Computed values

Compound, Space group, System, Functional, Result
NbRhNi4, F-43m, -, LDA, density of states within about 0.4 eV of the Fermi energy 1.216 states/eV per atom
PdAuSb2, -, "(10-10) film, about 15 Å thick, with Sn for the outermost Sb", PBEsol, calculated band-gap energy 0.00 eV
BaZnTe₂O₇, Ama2, "I replacing Te (6-fold site), 1-in-8 replacement", r2SCAN, a-axis lattice constant 5.605 Å; cell parameter along the b axis 15.38 Å; c 7.314 Å; mean dopant–neighbour distance over the 6 closest atoms 2.028 Å; lattice volume change on a per-atom basis 0.530 %
Pd₇CuP₂, I4/mmm, -, PET-MAD-S 1.6 (machine-learned potential), E_f -0.39 eV per atom